Simulation summary

Formula & Space group & System & Theory & Result & measured \\
\hline
tetragonal TiCu₅Sb & P4/mmm & - & LDA & calculated band gap 0.00 eV & - \\
rhombohedral BaTiO3 & R3m & -0.8% biaxial strain in the (11-20) plane & r2SCAN & static dielectric constant 46.1 & unstrained BaTiO3 (trigonal perovskite, R3m): static permittivity 500 (173 to 203 K, approximate, below 100 MHz) \\
Sc2Ag3 & I4/mmm & at 7.5 GPa & HSE06 & density of states within about 0.2 eV of the Fermi level 0.458 states/eV per atom & - \\
tetragonal InAsS₄ & I-4 & - & r2SCAN & volume 26.4 Å³ per atom & - \\